First-principles data

At the DFT-r2SCAN level, Ba2PtCuSb2 [P-6m2, No. 187] ((0001) plane strained biaxially by +1.5%) shows a calculated band-gap energy of 0.0 eV.
At the Hartree-Fock level, InHF2 [P63/mmc, No. 194] shows a c33 of 20.71 GPa, a c44 of 1.90 GPa, a ν (Hill average) of 0.396, a polycrystalline longitudinal sound velocity of 2.513 km s⁻¹, a speed of sound (shear waves, polycrystal) of 1.044 km s⁻¹ and a Debye temperature ΘD from the average sound velocity of 124.9 K.
According to DFT-HSE06, W3Zn3O8 [R-3m, No. 166] has a calculated band-gap energy of 0.0 eV.
According to DFT-PBEsol, AgCuAl4 [C2/m, No. 12] (remark: without LO-TO splitting) has a highest-frequency Γ mode without LO–TO splitting of 322 1/cm.